Simulation summary

## triclinic Co7Ge8NbTe8(001) (P1, no. 1), no spin
DFT-r2SCAN results
remark: may be polar
specific surface energy: 0.68 J m-2

## Al2Ti7O15 (C2/m), (201) surface
DFT-r2SCAN results
specific surface energy: 1.20 J m-2

## cubic Ca6HfO8(311) (Fm-3m, no. 225)
r2SCAN+rVV10 results
remark: may be polar
specific surface energy: 1.61 J m-2

## rhombohedral Co7Dy3Mn2(02-21) (R-3m, no. 166)
DFT-r2SCAN results
specific surface energy: 1.83 J m-2

## TiGe (Pnma), (001) surface
r2SCAN+rVV10 results
specific surface energy: 1.57 J m-2

## trigonal Co3Fe2Ga(0001) (P-3m1, no. 164)
RPBE results
specific surface energy: 2.02 J m-2

## orthorhombic GeIrSc(100) (Pnma, no. 62)
r2SCAN+rVV10 results
specific surface energy: 2.08 J m-2

## BaLa7Ti8Sb8O48 (C2), (10-11) surface
DFT-r2SCAN results
specific surface energy: 0.85 J m-2

## trigonal CoF48Na8Ni8Tl7(130) (P312, no. 149)
DFT-r2SCAN results
specific surface energy: 1.11 J m-2

## hexagonal GeHoLi(11-21) (P-62m, no. 189)
DFT-r2SCAN results
specific surface energy: 1.20 J m-2

## Y3In2Ga3O12 (Ia-3d), (110) surface
DFT-r2SCAN results
remark: perhaps lowered by a distortion
specific surface energy: 1.83 J m-2

## Fe7Co2 (P-3m1), (01-13) surface
DFT-r2SCAN results
specific surface energy: 2.61 J m-2

## monoclinic C2TiZr2(001) (C2/m, no. 12)
DFT-r2SCAN results
specific surface energy: 2.04 J m-2

## cubic MoV2W(211) (Fm-3m, no. 225)
DFT-r2SCAN results
specific surface energy: 3.30 J m-2

## C11b niobium disilicide(102)
DFT-r2SCAN results
specific surface energy: 1.94 J m-2

## trigonal In3PS3(0001) (P3m1, no. 156)
r2SCAN+rVV10 results
specific surface energy: 0.22 J m-2